Calculated properties

Ir at the bcc Mo Σ13 (510)[001] symmetric tilt boundary, solute coverage of one atom per 0.76 nm²
functional: DFT (r2SCAN)
remark: not checked against measurements
free-surface segregation energy from a substitutional site in bulk Mo (negative if bound) (solute left where the cleavage finds it): -1.38 eV